{"formula": "Cl occupying the oxygen site in underdense a-InGaZnO4 (ρ = 4.75 g cm⁻³)", "case": "threefold O site in the pristine host, with Zn at 2.06 Å and In at 2.07 and 2.09 Å", "xc": "r2SCAN", "remark": "a learned potential made the glass; not checked against measurements; one site in one model", "ΔE_rxn of O vacancy filling (½Cl2 reference, charge 0 → +1, EF = EC, negative when favored) [eV]": -1.85, "ΔE_rxn of O vacancy filling (½Cl2 reference, charge +2 → +1, EF = EC, negative when favored) [eV]": -2.49}